First-principles data

## Al2B2N3P (space group #156)
PBE+D3 results
electronic DOS in a window of about ±0.4 eV centered on the Fermi energy: 0.132 states/eV per atom

## delafossite AgTaN2
PBE results
calculated band gap: 0.82 eV

## AlBNP (space group #156), on the lattice of GaBNP
LDA results
remark: without LO-TO splitting
highest optical phonon frequency at Γ: 869 cm-1

## Li3Sb (space group Fm-3m)
SCAN results
calculated band gap: 1.02 eV
expt.: band gap = 1.25 eV (β)